First-principles data

DD-PBE0 on r2SCAN geometries gives an extra Cr atom in hydrogenated amorphous silicon carbonitride (SiCN:H) with 39% H (charge 0, mean over cells) (remark: not checked against measurements; the glass is a bond-switching model; a lower path may be missing; a saddle is unconfirmed) an Em (10 Å, from lowest-energy site) of 2.65 eV.
PBEsol on r2SCAN geometries predicts that one extra Au atom in 7% F fluorosilicate glass (SiOF) (charge 0, mean over cells) (remark: not checked against measurements; the glass is a bond-switching model) has an Em (10 Å, from lowest-energy site) of 0.55 eV.